{"compound": "substitutional defect Te_Se in an unsupported 2H-WSe₂ sheet one monolayer thick", "method": "rev-vdW-DF2", "remark": "a lower bound, as the guest's own compounds aren't counted; not checked against measurements", "neutral defect formation energy under W-rich conditions, with μ_Te referenced to solid Te [eV]": 0.09, "neutral defect formation energy under Se-rich conditions, with μ_Te referenced to solid Te [eV]": 0.83}
{"compound": "cubic AlAu₂Ti", "space_group": "Fm3̄m", "system": "r2SCAN-optimized geometry", "method": "HSE06 + Boltzmann transport with a constant mean free path", "remark": "the same calculation in r2SCAN missed its lab check; the lattice has imaginary phonons at 295 K in one or more functionals", "ordinary Hall coefficient R0 in the weak-field limit at 295 K (negative for electron-like carriers) [×10⁻¹⁰ m³/C]": -3.96}
{"compound": "bare Cu(111) slab", "system": "reaction [C4H8S]H* + RuO4 → [C4H8S]ORuO2(OH)* at a full inhibitor layer of butanethiol (bound by BuSH → C4H9S* + ½ H2; 6.1 per nm²), 1.48 nm² periodic slab, gas held at 10 Pa", "method": "transition-state theory on optB88-vdW//r²SCAN+rVV10", "remark": "not checked against measurements; an unconfirmed saddle; the adsorbed precursor is ionized, so this holds only at about one per cell; with estimated vibrations", "log₁₀ of the net reaction rate per surface site (s⁻¹) at 150 °C, side reactions ignored": -3.9, "log₁₀ of the net reaction rate per surface site (s⁻¹) at 250 °C, side reactions ignored": -3.1, "log₁₀ of the net reaction rate per surface site (s⁻¹) at 350 °C, side reactions ignored": -4.0}
{"compound": "O vacancy near the interfaces of Hf₀.₅Zr₀.₅O₂ over SiO₂ on Si(001)", "system": "2.3 Å into the amorphous SiO2 from interface 3, the second interface of SiO2 with Hf0.5Zr0.5O2, at a site bonded to 2 Si", "method": "HISS", "remark": "one site in one model; includes a wider rearrangement of the stack; not converged with the cell's size; the same calculation in HSE06 missed its lab check", "disproportionation energy U_eff for 2 D^q → D^(q+1) + D^(q−1), q = +1 [eV]": -1.99}
{"compound": "GaAs (F-43m) with Be on 6.25% of the Ga sites (1.4×10²¹ cm⁻³)", "system": "periodic array of neutral dopants, at the undoped r2SCAN lattice, no spin-orbit coupling", "method": "LAK on r²SCAN geometries", "remark": "the same calculation in HSE06 missed its lab check", "Burstein–Moss shift of the undoped host at the same hole concentration in the rigid-band approximation [eV]": 0.627, "plasma effective mass of holes (undoped host, rigid bands, same carrier density) [m_e]": 0.453, "rigid-band unscreened plasma energy of the pristine host at equal hole density [eV]": 2.05}
{"compound": "Cl on O's site in amorphous In-Zn oxide (In:Zn = 2:1)", "system": "at an O site originally bonded to In at 2.10 Å, In at 2.18 Å, In at 2.26 Å, In at 2.26 Å", "method": "HSE06 (relaxed in HSE06)", "remark": "a learned potential made the glass; not checked against measurements; one site in one model; the ion has left its site, so it's more like an interstitial near a neutral vacancy", "(+/-) thermodynamic transition level below the conduction band edge [eV]": -0.94}
{"compound": "rhombohedral GaInO₄Zn", "space_group": "R3m", "system": "Y(Zn) defect, using elemental reference phases for the atomic chemical potentials", "method": "hybrid DFT (HSE06)", "remark": "a hybrid suits this metal reservoir poorly; not checked against measurements", "formation energy ΔEf with the Fermi level at the center of the bandgap [eV]": -5.45, "ground-state defect charge for EF − EV = Eg/2 [e]": 1, "defect formation energy at the valence band maximum (q = +1) [eV]": -6.97}
{"compound": "Ir(111) (clean surface)", "system": "surface Ir atom (bonded to 9 Ir, and to C of the adsorbate; 0.1 Å above the adsorbate-free surface's top heavy atom; one of 2 alike) beside intact adsorbed RuCp2, adsorbed at a surface density of 0.98 × 10¹⁴ per cm²", "method": "r²SCAN ΔSCF on r²SCAN+rVV10 geometries", "remark": "its lab check passed, but had no case like this; partly dissociated, with a bond stretched by over 18%; at best metastable, as a reacted form is lower", "Ir 4f7/2 XPS peak position on a Fermi-referenced binding-energy scale calibrated with one measured line [eV]": 60.52, "Ir 4f7/2 CLS relative to the substrate component [eV]": -0.29, "initial-state term of ΔEB(Ir 4f7/2) relative to the substrate line [eV]": -0.41, "relaxation contribution to the Ir 4f7/2 chemical shift with respect to the substrate peak [eV]": 0.12}